out-diffusion of B toward the Mo/Si-terminated t-MoSi2(110) surface, 1.9 B atoms/nm², from its most stable site 2.15 to 4.3 Å deep to that up to 2.15 Å deep by r2SCAN+rVV10 + harmonic transition-state theory on rescaled rev-vdW-DF2 geometries and vibrations (remark: not checked against measurements; a lower minimum on the inner side makes the barrier from there higher; the saddle leads to a state with a displaced host atom) => log₁₀(k/s⁻¹) at 200 °C -0.5, log₁₀(k/s⁻¹) at 300 °C 1.9, log₁₀(k/s⁻¹) at 400 °C 3.6